1. thortveitite-type erbium disilicate: r2SCAN meta-GGA mass per unit volume 5.97 g cm⁻³, formation energy ΔEcp relative to the most competing phases -24 meV/atom [experiment: density = 5.81 g/cm³ (type C (monoclinic), powder, X-ray density)]
2. Ba2NiSi3 (space group P-62m): r2SCAN meta-GGA mass per unit volume 4.73 g cm⁻³, formation energy ΔEcp relative to the most competing phases 2 meV/atom, atomisation energy per atom 4.34 eV atom⁻¹, N(EF) 0.43 per eV per atom
3. orthorhombic calcium stannate: r2SCAN meta-GGA mass per unit volume 5.55 g cm⁻³, formation energy ΔEcp relative to the most competing phases -24 meV/atom, atomisation energy per atom 5.27 eV atom⁻¹ [experiment: density = 5.572 g/cm³ (perovskite type, X-ray cell volume)]
4. ytterbium(II) fluoride (space group Fm-3m): r2SCAN meta-GGA mass per unit volume 8.22 g cm⁻³, formation energy ΔEcp relative to the most competing phases -358 meV/atom, atomisation energy per atom 5.29 eV atom⁻¹ [experiment: density = 7.985 g/cm³ (293 K)]